- amorphous indium zinc oxide with an atomic In:Zn ratio of 1:1, O atom (neighbours In at 2.11 Å (which has 4 O), In at 2.17 Å (5 O), In at 2.21 Å (6 O), In at 2.53 Å (4 O); 3.21 Å from the defect) at an O vacancy (charge +1; the missing O was bonded to 3 In and 1 Zn; nearest metals In at 2.1 Å, In at 2.5 Å, Zn at 2.6 Å, In at 2.9 Å and Zn at 3.4 Å): LAK on r2SCAN geometries (remark: a learned potential made the glass; it may ionize in a larger cell; this form is never the stable one in HSE06) s-orbital spin population in the atom's PAW sphere 0.011 electrons, p-projected spin density integrated over the atomic PAW sphere 0.061 electrons
- clean rutile SnO₂(110), surface O atom (bonded to 2 Sn, and to Mo of the adsorbate; level with the adsorbate-free surface's top heavy atom) beside the adsorbed product of the step MoO2Cl2 → MoO2Cl* + Cl*, areal coverage of 0.78 per square nanometer: PBEsol ΔSCF on r2SCAN+rVV10 geometries (remark: its lab check passed, but had no case like this; the product may have lower forms) O 1s core-level binding energy (CLBE, from the surface's pre-adsorption vacuum level, aligned to one measured peak) 536.65 eV, O 1s core-level shift with respect to the substrate line -0.18 eV
- Ge DB backed by three Ge atoms near the Ge(001)/GeO₂ interface, 0.9 Å into the Ge from interface 1, total charge 0, reaction: Ge• + HF → Ge-F + H: r2SCAN+rVV10 + transition-state theory with a kT/h prefactor (remark: one path at one site in one model; a route with other bond changes is lower; may include a change elsewhere in the stack; not checked against measurements) log10(k_forward [s⁻¹]), ZPE included, at 125 °C -7.2, log10(k_forward [s⁻¹]), ZPE included, at 400 °C 1.3
- gaseous MoCpBr2, name: dibromo(cyclopentadienyl)molybdenum: ωB97M-V without VV10//ωB97X-D3(BJ) μ_tot 6.36 D
- amorphous InGaZnO_x (In/Ga/Zn molar ratio 1/1/4), Ga atom (bonded to 4 O; 3.67 Å from the defect) at an O vacancy (charge +2; the missing O was bonded to 2 In and 2 Zn; nearest metals Zn at 2.4 Å, In at 2.4 Å, In at 2.4 Å, Zn at 2.9 Å and Zn at 3.4 Å): LAK on r2SCAN geometries (remark: such values missed their lab check; a learned potential made the glass) ⁷¹Ga quadrupole coupling C_Q (eQV_zz/h) 14.9 MHz
- SiF₄ on the bare Ta-terminated θ-TaN(0001) surface, coverage 1.12 per nm², reacted: split into SiF3 (on Ta) and F (on Ta), 1 Si-F bond opened: rev-vdW-DF2 (remark: the same calculation in r2SCAN+rVV10 missed its lab check; the surface is metastable, as it has a lower form; other products may be lower) energy of reactive adsorption from the gas phase, negative for exothermic adsorption -2.07 eV
- interstitial B at the metastable form of the coincidence interface of Al-terminated θ-CuAl2(001) with Ta-terminated WC-type TaN(0001), preferred site, area per solute 1.08 nm², surface cell ratio 3:15, relative rotation 15°, residual TaN strain 0.1% / -3.7%: DFT (r2SCAN) (remark: an idealized interface, with no sites tried inside the TaN; the clean interface may be only metastable) nearest Cu neighbor distance of the B solute 2.07 angstrom, nearest Al neighbor distance of the B solute 2.30 angstrom, nearest Ta neighbor distance of the B solute 2.33 angstrom, Voronoi atomic volume of segregated B 10.6 Å3
- alpha-quartz silica [P3₂21, #154], Cu–N defect pair (Cuᵢ–N_O), charge +2, spin 1, about C1 symmetry, nucleus: O with 2 Si at 1.66 to 1.67 Å and 1 Cu at 2.21 Å, 3.33 Å from the atom with the most spin: r2SCAN on HSE06 geometries (remark: in a test radical the isotropic part was over 25% off the all-electron value) ¹⁷O isotropic hyperfine coupling constant -17.4 MHz, electron–nuclear dipolar coupling constant T for ¹⁷O (A∥ = A_iso + 2T) -5.76 MHz
- amorphous InGaZnO_x (In/Ga/Zn molar ratio 2/1/2), O atom (bonded to 2 In and 2 Zn; 3.70 Å from the defect) at an O vacancy (charge 0; the missing O was bonded to 1 In and 2 Ga; nearest metals Ga at 1.6 Å, Ga at 1.6 Å, In at 2.7 Å, Ga at 3.2 Å and Zn at 3.3 Å): DFT (r2SCAN) (remark: such values missed their lab check; a learned potential made the glass) ¹⁷O QCC (C_Q) -3.26 MHz, ηQ 0.74
- a-HfO₂, reaction Hf-O + CH3OH → Hf-OCH3 + H-O of one molecule with one Hf-O bond, one site chosen for a low-lying TS, d(Hf–O) = 1.92 Å, ∠Hf–O–Hf = 113°, 7 O on the attacked Hf, 2 Hf on the leaving O: rev-vdW-DF2 on r2SCAN+rVV10 geometries (remark: the same calculation in r2SCAN+rVV10 missed its lab check on reaction energies; a learned potential made the glass; other bonds change too; the search is unsure in glasses with a metal; the molecule falls apart with no barrier; the attacked bond doesn't fully break) ΔE_rxn (vs. free molecule + empty glass, negative = favourable) 0.04 eV
- O solute atom at the Σ3 (111) symmetric tilt grain boundary about [11̄0] in fcc Al, Γ = 1/0.83 atoms/nm²: RPBE (remark: only its sign in r2SCAN was checked against measurements) Rice-Wang ΔW_sep per solute, most favorable free-surface site on either side of the fracture (< 0 embrittling) -0.84 eV
- bare Ru(0001) surface, reaction EtOH → C2H5O* + H* (by C-H scission; EtOH = ethanol), supercell area of 1.01 nm²: optB88-vdW//r2SCAN+rVV10 (remark: r2SCAN+rVV10 missed its lab check on barriers) activation barrier relative to the adsorbed state 0.70 eV, transition-state energy referenced to the reactants at infinite separation -0.15 eV
- amorphous indium zinc oxide with an atomic In:Zn ratio of 1:2, O atom (bonded to 2 In and 2 Zn; 3.00 Å from the defect) at an O vacancy (charge +2; the missing O was bonded to 3 In and 1 Zn; nearest metals In at 2.3 Å, Zn at 2.5 Å, In at 2.7 Å, In at 3.2 Å and In at 3.3 Å): DFT (r2SCAN) (remark: such values missed their lab check; a learned potential made the glass) ¹⁷O QCC (C_Q) 2.78 MHz, ηQ 0.80
- *SiH₄ → *SiH₃ + *H on Rh(111) predosed with chlorine to 7.0 atoms nm⁻², A = 1.01 nm²: rev-vdW-DF2 (remark: not checked against measurements; an adsorbed state may be short-lived; it may split as it lands) energy change of the surface reaction, each species adsorbed on its own -0.14 eV
- fragmentation of the cyclic adsorbate C(CH₂CH₃)(SiH₃)CHCHCHCH into ethyl-Cp and SiH₃ adspecies on the silicon-terminated (111) facet of NiSi₂: optB88-vdW//rev-vdW-DF2 (remark: the same calculation in rev-vdW-DF2 missed its lab check) transition-state energy relative to the adsorbed reactant 0.84 eV, transition-state energy relative to the gas-phase reactant -0.13 eV
- InGaZnO4 [P2/m], interstitial H next to interstitial O, Ga and Zn ordered in rows, charge 0, spin 1/2, about C1 symmetry, nucleus: O with 1 H at 0.97 Å, 1 Ga at 1.86 Å and 2 Zn at 1.97 to 2.20 Å, part of the defect, 2.23 Å from the atom with the most spin: DD-PBE0 on HSE06 geometries (remark: this charge is never the stable one) ¹⁷O isotropic hyperfine coupling constant -39.4 MHz, electron–nuclear dipolar coupling constant T for ¹⁷O (A∥ = A_iso + 2T) -23.5 MHz, ¹⁷O quadrupole coupling constant -5.26 MHz, spin density integrated over the atom's Voronoi cell 0.121 electrons
- gaseous SeH(OtBu), name: (tert-butoxo)hydridoselenium: ωB97M-V//ωB97X-D3(BJ) (remark: the ion is at best metastable) ΔE for cation relaxation from the neutral equilibrium structure -0.57 eV
- silicon, F–C defect pair (Fᵢ–C_Si), charge 0, spin 1/2, about Cs symmetry, nucleus: Si with 4 Si at 2.33 to 2.36 Å, 3.47 Å from the atom with the most spin, mean of 2 alike: PBEsol on HSE06 geometries (remark: this charge is never the stable one; probably depends on the cell's size; the isotropic part lacks core polarization) A_iso(²⁹Si) -14.6 MHz, anisotropic HF interaction constant b for ²⁹Si (defined by A∥ = a + 2b) -0.24 MHz
- gaseous SiHCl3, name: trichlorosilane (TCS): r2SCAN-D4//ωB97X-D3(BJ) IE_ad 11.07 eV
- B-Ta2O5 [C2/c], B on Ta's site: DFT (r2SCAN) (remark: this charge state isn't settled) minimum B–O interatomic distance in charge state +4 1.46 angstrom, B displacement from the ideal lattice site, charge state +4 1.68 angstrom, minimum B–O interatomic distance in charge state +3 1.37 angstrom, B displacement from the ideal lattice site, charge state +3 1.40 angstrom, minimum B–O interatomic distance in charge state +2 1.39 angstrom, B displacement from the ideal lattice site, charge state +2 1.18 angstrom
- TiN(100) (clean surface), reaction [Cl]* + Ru(EtCp)2 → EtCp* + [Cl]Ru(EtCp) (Ru(EtCp)2 = bis(ethylcyclopentadienyl)ruthenium) at a full inhibitor layer of chlorotrimethylsilane (bound by SiMe3Cl → SiC3H9* + Cl*; 2.2 per nm²), 1.78 nm² supercell, gas pressure 10 Pa: transition-state theory on rev-vdW-DF2//r2SCAN+rVV10 (remark: not checked against measurements; from a constrained structure, not a true saddle; the reference layer relaxed to a lower form; with estimated vibrations) base-10 logarithm of the per-site net rate in s⁻¹ at 150 °C, assuming no competing reactions -43.3, base-10 logarithm of the per-site net rate in s⁻¹ at 250 °C, assuming no competing reactions -34.5, base-10 logarithm of the per-site net rate in s⁻¹ at 350 °C, assuming no competing reactions -28.6
- gas-phase dissociative electron attachment e⁻ + RuCp(SiH3)(CO) → RuCp(SiH3)⁻ + CO: ωB97M-V//ωB97X-D3(BJ) (remark: not checked against measurements; far from the other functionals; a ground state's spin is unsure) thermochemical onset at 0 K 1.53 eV
- gas-phase reaction TeEt2 + HF → TeEtF + C2H6: transition-state theory on ωB97M(2)//PBE0-D3(BJ) (remark: not checked against measurements; the barrier from the reactants' complex may be much higher) log10 of the pseudo-first-order rate coefficient (s⁻¹) at 200 °C under 100 Pa of the co-reactant -21.2, log10 of the pseudo-first-order rate coefficient (s⁻¹) at 300 °C under 100 Pa of the co-reactant -16.9, log10 of the pseudo-first-order rate coefficient (s⁻¹) at 400 °C under 100 Pa of the co-reactant -13.9
- ligand-elimination step WBr* + H* → W* + HBr* on W(110): rev-vdW-DF2 (remark: this method puts whole depositions too far uphill) energy change of the surface reaction, each species adsorbed on its own 2.31 eV